formula	space group	system	method	remark	calculated energy gap between occupied and unoccupied states [eV]
C	P6/mmm	neutral C vacancy, 72-atom supercell	TM	doubtful: the moment doesn't fit the electron count, so bands are partly filled on this k-mesh	0.000